Computed values

HSE06 run on Cu2 P3 Zr2 [#2], neutral interstitial P (P_i), 28-atom cell finished: mean density of states in a window of roughly ±0.4 eV centred on E_F = 0.259 states/eV per atom
r²SCAN run on Ni3Ag5Au4In4 [P-43m] finished: mean density of states in a window of roughly ±0.4 eV centred on E_F = 0.389 states/eV per atom
vdW-DF3-opt2 run on α-Ti3C2Si, Hf at the Ti position (HfTi) (3-fold site), 1 in 24 finished: mean density of states in a window of roughly ±0.4 eV centred on E_F = 0.311 states/eV per atom
r²SCAN run on Ag1 Ge1 Mg2 Te4 [#121], Sb at the Ge position (SbGe), 1 in 5 finished: mean density of states in a window of roughly ±0.4 eV centred on E_F = 0.263 states/eV per atom